First-principles data

clean TiN(100) vs. amorphous Si₃N₄ (4.3 NH₂/nm², 4.3 NH/nm²), initial uptake of RuO4 after the inhibitor bis(dimethylamino)dimethylsilane (100 Pa; a layer with a one-molecule gap in each cell wherever it stays), precursor partial pressure 10 Pa by transition-state theory on rev-vdW-DF2//r2SCAN+rVV10 (no better than guessing on published processes) (remark: this method missed its lab check on sticking probabilities; first steps on ideal surfaces, not a film's selectivity; one patch of a glass that a learned potential made; the slab has a lower form; this approach missed its lab check on selectivity; uptake on TiN(100) is rough) => log10 of the uptake rate on TiN(100) over that on Si3N4 (150 °C) 9.5, log10 of the uptake rate on TiN(100) over that on Si3N4 (250 °C) 9.0